Simulation summary

According to r2SCAN, SrCaLaBiO<sub>6</sub> [Pc, No. 7] (remark: signs depend on the cell's orientation) has a linear electrooptic coefficient r13 (ionic term) of 2.62 pm/V, a linear electrooptic coefficient r23 (ionic term) of -2.44 pm/V, a linear electrooptic coefficient r11 (ionic term) of 2.28 pm/V, a linear electrooptic coefficient r31 (ionic term) of -2.20 pm/V, a linear electrooptic coefficient r42 (ionic term) of -1.63 pm/V and a linear electrooptic coefficient r51 (ionic term) of 1.43 pm/V. At the r2SCAN and r2SCAN+rVV10 level, Sr<sub>3</sub>Ca<sub>3</sub>As<sub>4</sub>P<sub>2</sub> [P-62m, No. 189] (remark: signs depend on the cell's orientation) shows a linear electrooptic coefficient r11 (ionic term) of 0.17 pm/V. According to r2SCAN, Sr2Al2O5 [Ima2] (remark: signs depend on the cell's orientation) has a linear electrooptic coefficient r33 (ionic term) of -0.82 pm/V, a linear electrooptic coefficient r51 (ionic term) of -0.71 pm/V, a linear electrooptic coefficient r13 (ionic term) of 0.27 pm/V, a linear electrooptic coefficient r42 (ionic term) of 0.09 pm/V and a linear electrooptic coefficient r23 (ionic term) of -0.22 pm/V. At the r2SCAN and r2SCAN+rVV10 level, In4AsP3 [Amm2] (remark: signs depend on the cell's orientation) shows a linear electrooptic coefficient r42 (ionic term) of 1.00 pm/V, a linear electrooptic coefficient r23 (ionic term) of 1.00 pm/V, a linear electrooptic coefficient r51 (ionic term) of -1.01 pm/V, a linear electrooptic coefficient r13 (ionic term) of -1.02 pm/V and a linear electrooptic coefficient r33 (ionic term) of -0.01 pm/V. According to r2SCAN and r2SCAN+rVV10, C<sub>2</sub>H<sub>3</sub>InO<sub>5</sub> [I-42d, No. 122] (remark: signs depend on the cell's orientation) has a linear electrooptic coefficient r41 (ionic term) of 0.28 pm/V and a linear electrooptic coefficient r63 (ionic term) of 0.20 pm/V. At the r2SCAN level, Mg<sub>2</sub>ZnO<sub>3</sub> [Cc, No. 9] (remark: signs depend on the cell's orientation) shows a linear electrooptic coefficient r33 (ionic term) of -0.95 pm/V, a linear electrooptic coefficient r11 (ionic term) of 0.82 pm/V, a linear electrooptic coefficient r62 (ionic term) of -0.77 pm/V, a linear electrooptic coefficient r21 (ionic term) of -0.76 pm/V, a linear electrooptic coefficient r13 (ionic term) of 0.60 pm/V and a linear electrooptic coefficient r51 (ionic term) of 0.54 pm/V. According to r2SCAN and r2SCAN+rVV10, Ba<sub>2</sub>MgP<sub>2</sub> [Cmc2<sub>1</sub>, No. 36] (remark: signs depend on the cell's orientation) has a linear electrooptic coefficient r33 (ionic term) of -2.75 pm/V, a linear electrooptic coefficient r42 (ionic term) of 1.74 pm/V, a linear electrooptic coefficient r23 (ionic term) of 1.67 pm/V, a linear electrooptic coefficient r13 (ionic term) of 0.80 pm/V and a linear electrooptic coefficient r51 (ionic term) of 0.58 pm/V. According to r2SCAN and r2SCAN+rVV10, Ag2SiTe2Se [Cmc21] (remark: signs depend on the cell's orientation) has a linear electrooptic coefficient r51 (ionic term) of 1.49 pm/V, a linear electrooptic coefficient r13 (ionic term) of 0.67 pm/V, a linear electrooptic coefficient r23 (ionic term) of 1.10 pm/V, a linear electrooptic coefficient r42 (ionic term) of 0.92 pm/V and a linear electrooptic coefficient r33 (ionic term) of -1.03 pm/V.